Task: estimate the r²SCAN result for a Ga atom (with a share of the trapped electrons; neighbours O at 1.81, 1.91 and 1.96 Å; nearest metal Ga at 2.48 Å; 1.55 Å from the defect) at an O vacancy (charge 0; the missing O was bonded to 4 Ga; nearest metals Ga at 1.5 Å, Ga at 1.8 Å, Ga at 2.3 Å, Ga at 2.3 Å and Ga at 3.4 Å) in amorphous Ga2O3 (remark: not checked against measurements; a learned potential made the glass; with the core hole its sign may differ).
Answer: initial-state Ga 1s binding-energy shift (relative to its element's mean in the defect-free film) -0.40 eV and initial-state Ga 1s binding-energy shift (relative to the same atom without the defect) -0.32 eV

Task: estimate the rev-vdW-DF2 result for the reaction CH3NC(CH3)NCH2* → CH3CNCH3* + CH2N* on Al-terminated θ-CuAl2(001).
Answer: N-C distance in the transition state (breaking bond) 1.90 Å, magnitude of the transition state's imaginary frequency (rigid slab) 203 cm-1, net Bader charge on the adsorbate in the transition state -2.86 e and zero-point correction to the forward barrier -0.10 eV

Task: estimate the optB88-vdW//r2SCAN+rVV10 result for the reaction MoOCl4 → MoOCl4* (between the inhibitors) at a full inhibitor layer of butanethiol (bound by BuSH → C4H9S* + ½ H2; 5.9 per nm²) on clean Mo(110) surface (lateral cell area: 1.54 nm²) (remark: not checked against measurements; the inhibitors move aside, over an unknown barrier; the top may be a constrained point on the way into the layer).
Answer: transition-state energy (relative to the separated reactants) 0.54 eV

Q: What does r²SCAN give for ZnO (P63mc) with F on 2.08% of the O sites (8.8×10²⁰ cm⁻³) (periodic array of neutral dopants, at the undoped r2SCAN lattice) (remark: not checked against measurements)?
A: The mean linear lattice strain if the cell were freed is 0.202 %, the lattice strain along c if the cell were freed is 0.290 %, the lattice strain perpendicular to c if the cell were freed is 0.159 %, the linear lattice strain per dopant density is 2.30 Å³ and the calculated change in the band gap from the dopants' lattice strain alone is -0.011 eV.